First-principles data

monoclinic RbSnH2 (C2) / DFT (r2SCAN) / mean distance from the Sn site to its 2 nearest neighbours 1.799 Å